| compound | symmetry | case | method | remark | result |
|---|---|---|---|---|---|
| TiTa3Nb2N6 | Pm, monoclinic | neutral V_Nb center (site 1 of 2), 24-atom supercell | r2SCAN+rVV10 | doubtful: the average over energy may be far from the value at the Fermi level itself, and can even change the other way | density of states within about 0.4 eV of the Fermi level 0.295 states/eV per atom |
| 1T-TiSe2 | P-3m1, trigonal | In_Ti center, 1/9 substitution | r2SCAN+rVV10 | - | density of states within about 0.4 eV of the Fermi level 0.239 states/eV per atom |
| ordered Ta0.8Nb0.2N | P-6m2, hexagonal | neutral V_N center (site 3 of 3), 40-atom supercell | r2SCAN+SOC | - | density of states within about 0.4 eV of the Fermi level 0.127 states/eV per atom |
| Ta2Nb3CN4 | Cm, monoclinic | neutral V_Nb center (next to 3 C and 3 N), 30-atom supercell | GGA-PBEsol | - | density of states within about 0.4 eV of the Fermi level 0.288 states/eV per atom |
| LiLaSb2 | P4/nmm, tetragonal | Ca_La center, 1/8 substitution | RPBE | doubtful | density of states within about 0.4 eV of the Fermi level 0.295 states/eV per atom |
| BaSrGe2O6 | P4/mmm | neutral Ge vacancy, 40-atom cell | GGA-PBE | doubtful | density of states within about 0.4 eV of the Fermi level 0.433 states/eV per atom |
| Li2Pt3B | P4_332, cubic | - | BLYP | - | density of states within about 0.4 eV of the Fermi level 0.352 states/eV per atom |
| D022 VAl3 | - | Ge_Al center (site 2 of 2), 1/27 substitution | GGA-PBE | - | density of states within about 0.4 eV of the Fermi level 0.314 states/eV per atom |
| RuNiCu2Al4 | Cmmm, orthorhombic | Pd_Cu center, dopant: Pd, 25% | GGA-PBE | - | density of states within about 0.4 eV of the Fermi level 0.373 states/eV per atom |
| Li2RhPtGa4 | R-3m | neutral C interstitial, 32-atom cell | r2SCAN+rVV10 | doubtful | density of states within about 0.4 eV of the Fermi level 0.268 states/eV per atom |
| MgCu2-type SrAl2 | - | - | LAK | doubtful: the average over energy may be far from the value at the Fermi level itself, and can even change the other way | density of states within about 0.4 eV of the Fermi level 0.498 states/eV per atom |
| CoNi3Si8 | Pmmm, orthorhombic | neutral Co_Si center (next to 2 Co, 2 Ni and 6 Si), 24-atom supercell | GGA-PBE | - | density of states within about 0.4 eV of the Fermi level 0.384 states/eV per atom; spin polarisation near the Fermi level -19.53 %; net spin moment of the cell 1.532 μB; largest spin moment on one atom 1.161 μB |
| ordered Al0.25Ga0.75As | Pm-3m, cubic | Hg_Al center, 1/4 substitution | r²SCAN | - | density of states within about 0.4 eV of the Fermi level 0.489 states/eV per atom |
| FeNbSe4 | P-6m2, hexagonal | Co_Fe center, 1/4 substitution | rev-vdW-DF2 | - | density of states within about 0.4 eV of the Fermi level 0.691 states/eV per atom; spin polarisation near the Fermi level -14.83 %; net spin moment of the cell 4.78 μB; largest spin moment on one atom 1.599 μB |
| Cr2MoSi | Ama2, orthorhombic | - | GGA-PBEsol | - | density of states within about 0.4 eV of the Fermi level 0.688 states/eV per atom |
| TiNbC2 | R-3m | neutral Ti vacancy, 28-atom cell | GGA-PBEsol | - | density of states within about 0.4 eV of the Fermi level 0.275 states/eV per atom |
| AgCu2Sn | P2_1/m, monoclinic | neutral V_Ag center, 32-atom supercell | r2SCAN+rVV10 | - | density of states within about 0.4 eV of the Fermi level 0.256 states/eV per atom |
| IrPtSi2 | Pmn2_1, orthorhombic | - | GGA-PBE | - | density of states within about 0.4 eV of the Fermi level 0.147 states/eV per atom |
| ZrSnSe4 | C2/m, monoclinic | neutral Sn_Zr center, 36-atom supercell | PBE+D3(BJ) | doubtful | density of states within about 0.4 eV of the Fermi level 0.250 states/eV per atom |
| Co2Ir2C | P4/mmm | - | GGA-PBE | - | density of states within about 0.4 eV of the Fermi level 1.296 states/eV per atom; spin polarisation near the Fermi level -32.53 %; largest spin moment on one atom 1.568 μB |
| Ti4Co7Ge6 | Im-3m, cubic | - | GGA-PBE | doubtful: the average over energy may be far from the value at the Fermi level itself, and can even change the other way | density of states within about 0.4 eV of the Fermi level 0.692 states/eV per atom |
| NiSi2 | Fm-3m | Ge substituting for Si, 1 in 16 | GGA-PBEsol | - | density of states within about 0.4 eV of the Fermi level 0.294 states/eV per atom |
| IrCu2Al3 | Cmmm | neutral Ir vacancy, 24-atom cell | LDA | - | density of states within about 0.4 eV of the Fermi level 0.242 states/eV per atom |
| Na2Mn2PAs | P4mm, tetragonal | O_P center, 1/4 substitution | GGA-PBEsol | - | density of states within about 0.4 eV of the Fermi level 0.564 states/eV per atom; spin polarisation near the Fermi level -8.56 %; net spin moment of the cell 13.6 μB; largest spin moment on one atom 1.827 μB |